Within r2SCAN+U, TiInF6 in #2 is found to have a shortest Ti–F bond length of 1.96 Å and a shortest In–F bond length of 2.07 Å.